Within harmonic transition-state theory on rev-vdW-DF2, the reaction NH3* + O* → NH2* + OH* on Si-terminated NiSi2(111) (remark: this method missed its lab check on barriers; no saddle, as the path falls straight to the products) is found to have a 300 °C reverse rate constant per site at unit coverages, log10(k/s⁻¹) of 3.0.
Within harmonic transition-state theory on rev-vdW-DF2, the reaction SiHI* → SiH* + I* on Si-terminated TaSi2(10-12) (remark: this method missed its lab check on barriers; the surface itself rearranges) is found to have a 300 °C reverse rate constant per site at unit coverages, log10(k/s⁻¹) of 3.0.
Within harmonic transition-state theory on optB88-vdW//rev-vdW-DF2, BBr* → B* + Br* on Mo(111) (remark: the same calculation in rev-vdW-DF2 missed its lab check on barriers; no saddle, as the path falls straight to the products; a reactant or product has no intact minimum) is found to have a 300 °C reverse rate constant per site at unit coverages, log10(k/s⁻¹) of -12.0.
the surface reaction CH2CHCCH* → CH2CHCC* + H* on the Si-terminated PtSi(011) surface (axes b < a < c) was studied in harmonic transition-state theory on rev-vdW-DF2 (remark: this method missed its lab check on barriers; the surface itself rearranges), where its 300 °C reverse rate constant per site at unit coverages, log10(k/s⁻¹) equals 2.7.
the Langmuir–Hinshelwood step Al(N(CH3)2)3* + RuCl4* → Al(N(CH3)2)3Cl* + RuCl3* on the Al-terminated RuAl(100) slab was studied in harmonic transition-state theory on optB88-vdW//rev-vdW-DF2 (remark: the same calculation in rev-vdW-DF2 missed its lab check on barriers; a bond is so stretched that an adsorbate may be little more than its pieces; the barrier may be too low, as DFT didn't follow the whole path; only an estimate, as no saddle converged), where its 300 °C reverse rate constant per site at unit coverages, log10(k/s⁻¹) equals 7.8.
the reaction Al(CH3CH(CH2)CH3)2(CH3O)* → Al(CH3CH(CH2)CH3)(CH3O)* + CH3CH(CH2)CH3* on Al-terminated Al3Ta(110) was studied in harmonic transition-state theory on optB88-vdW//rev-vdW-DF2 (remark: the same calculation in rev-vdW-DF2 missed its lab check on barriers; the path may not begin at the reactant's pose), where its 300 °C reverse rate constant per site at unit coverages, log10(k/s⁻¹) equals 11.3 and its base-10 logarithm of the reactive sticking coefficient at 300 °C equals 0.0.
Within harmonic transition-state theory on rev-vdW-DF2, the step in which adsorbed WF6 and adsorbed Si react to give adsorbed WF5 and adsorbed SiF on W(110) (remark: this method missed its lab check on barriers) is found to have a 300 °C reverse rate constant per site at unit coverages, log10(k/s⁻¹) of -12.2.
the TiBr4* + AlH2* ⟶ AlH2Br* + TiBr3* step at the Al-terminated γ-TiAl (110) slab was studied in harmonic transition-state theory on optB88-vdW//rev-vdW-DF2 (remark: the same calculation in rev-vdW-DF2 missed its lab check on barriers; a bond is so stretched that an adsorbate may be little more than its pieces), where its 300 °C reverse rate constant per site at unit coverages, log10(k/s⁻¹) equals 8.9.
the dissociation of MoO2(NH3)Cl* into MoO2Cl* and NH3* on Mo/N-terminated β-Mo2N(001) was studied in harmonic transition-state theory on r2SCAN+rVV10//rev-vdW-DF2 (remark: the same calculation in rev-vdW-DF2 missed its lab check on barriers; the program warned about an electronic state; DFT didn't follow the whole path), where its 300 °C reverse rate constant per site at unit coverages, log10(k/s⁻¹) equals 10.8.
the reaction HiPr-amd* → iPr-amd* + H* on Cu(111) (HiPr-amd: N,N'-diisopropylacetamidine, iPr-amd: N,N'-diisopropylacetamidinate) was studied in harmonic transition-state theory on RPBE//rev-vdW-DF2, where its 300 °C reverse rate constant per site at unit coverages, log10(k/s⁻¹) equals 6.8 and its base-10 logarithm of the reactive sticking coefficient at 300 °C equals -20.5.
Within harmonic transition-state theory on rev-vdW-DF2, *SiBrN(CH3)2 → *N(CH3)2 + *SiBr on the Si-terminated (111) facet of C54-TiSi2 (remark: this method missed its lab check on barriers; a lower minimum than the products' lies just after the saddle) is found to have a 300 °C reverse rate constant per site at unit coverages, log10(k/s⁻¹) of 9.1.
the surface dissociation step CoH(PF3)2* + * → Co(PF3)2* + H* on Co/Si-terminated CoSi(100) was studied in harmonic transition-state theory on RPBE//rev-vdW-DF2 (remark: a bond is so stretched that an adsorbate may be little more than its pieces), where its 300 °C reverse rate constant per site at unit coverages, log10(k/s⁻¹) equals 10.1.